- HfZrO4 (Pc), Fe on Hf's site, net spin 5 μB at charge -1 and 4 μB at charge -2: DD-r2SCAN (remark: such values missed their lab check) vertical emission energy for radiative capture of an electron by the defect in charge state -1 1.45 eV, optical ionization energy (vertical) for electron detrapping from charge -2 3.47 eV
- 4H-silicon carbide, O-H pair (O_C–H_i), on the hexagonal site of C, net spin 0 μB at charge +3 and 1 μB at charge +2: DD-r2SCAN (remark: one charge is never the lowest (negative U); the pair isn't bound at some charges; such values missed their lab check) vertical emission energy for radiative capture of an electron by the defect in charge state +3 1.16 eV, optical ionization energy (vertical) for electron detrapping from charge +2 2.97 eV, vertical emission energy for radiative hole capture at charge state +2 0.53 eV, Franck-Condon photoionization energy for hole release from charge +3 2.34 eV
- C-type yttrium oxide, Y-site Bi, on the Y site with 6 O neighbours at a mean 2.28 Å, net spin 1 μB at charge +1 and 0 μB at charge 0: HISS (remark: one charge is never the lowest (negative U); such values missed their lab check) vertical emission energy for radiative capture of an electron by the defect in charge state +1 3.05 eV, optical ionization energy (vertical) for electron detrapping from charge 0 5.37 eV
- β-Ga2O3 (C2/m), Se on O's site, on the O site with 3 Ga neighbours at a mean 1.91 Å, net spin 1 μB at charge +1 and 0 μB at charge 0: HSE06 hybrid DFT (remark: one charge is never the lowest (negative U); the host also self-traps holes; such energies were too low in their lab check) vertical emission energy for radiative hole capture at charge state 0 0.51 eV, Franck-Condon photoionization energy for hole release from charge +1 2.56 eV
- monoclinic HfO2 (P21/c), Ba on Hf's site next to interstitial H, net spin 1 μB at charge 0 and 0 μB at charge -1, in a metastable form at charge -1: DD-r2SCAN (remark: one charge is never the lowest (negative U); such values missed their lab check) vertical emission energy for radiative capture of an electron by the defect in charge state 0 3.03 eV, optical ionization energy (vertical) for electron detrapping from charge -1 6.05 eV
- gallium nitride (GaN), Cd-Zn pair (Cd_Ga–Zn_Ga), net spin 1 μB at charge -1 and 0 μB at charge -2, in a metastable form at charge -2: HSE06 hybrid DFT (remark: the pair isn't bound at some charges; such energies were too low in their lab check) vertical emission energy for radiative capture of an electron by the defect in charge state -1 1.51 eV, optical ionization energy (vertical) for electron detrapping from charge -2 2.32 eV, vertical emission energy for radiative hole capture at charge state -2 0.89 eV, Franck-Condon photoionization energy for hole release from charge -1 1.70 eV
- low quartz (silica), P-Sn pair (P_Si–Sn_Si), net spin 1 μB at charge 0 and 0 μB at charge -1, in a metastable form at charge 0: HSE06 hybrid DFT (remark: such energies were too low in their lab check) vertical emission energy for radiative capture of an electron by the defect in charge state 0 0.96 eV, optical ionization energy (vertical) for electron detrapping from charge -1 4.40 eV, vertical emission energy for radiative hole capture at charge state -1 3.42 eV, Franck-Condon photoionization energy for hole release from charge 0 6.86 eV
- bixbyite In2O3 (Ia-3), Se on O's site, net spin 1 μB at charge +1 and 0 μB at charge 0: HISS (remark: one charge is never the lowest (negative U); the host also self-traps holes; such values missed their lab check) vertical emission energy for radiative hole capture at charge state 0 0.70 eV, Franck-Condon photoionization energy for hole release from charge +1 3.23 eV